- MnOsAl4 (P4/mmm): Meep, on r²SCAN photomask dense-line image contrast 92.1 %, mask-induced best-focus difference between two pitches 7.1 nm
- Hf3Bi intermetallic (#82): Meep, on r²SCAN photomask dense-line image contrast 93.7 %, mask-induced best-focus difference between two pitches 6.4 nm